First-principles data

ZrTaNb [P3m1], -3.6% biaxial strain parallel to (0001), zero out-of-plane strain | r2SCAN meta-GGA | mean distance to the nearest neighbour 2.784 Å | shortest distance from Nb to its first shell of neighbours 2.765 Å | longest distance from Nb to its first shell of neighbours 2.986 Å
AgAlO2 [P63/mmc], +6.75% shear strain between [0001] and [11-20] | HSE06 hybrid DFT | mean distance to the nearest neighbour 1.966 Å | shortest distance from O to its first shell of neighbours 1.920 Å | longest distance from O to its first shell of neighbours 2.105 Å
MnIr4Ge6 [I-42m], keeping the MnCo4Ge6 lattice | r2SCAN meta-GGA | mean distance to the nearest neighbour 2.297 Å | mean distance from the Ir site to its 9 nearest neighbours 2.479 Å
Co7Ni5 [Pmm2], +3% uniaxial deformation along [001], cell otherwise fixed | DFT (PBEsol) | mean distance to the nearest neighbour 2.441 Å | shortest distance from Ni to its first shell of neighbours 2.445 Å | longest distance from Ni to its first shell of neighbours 2.511 Å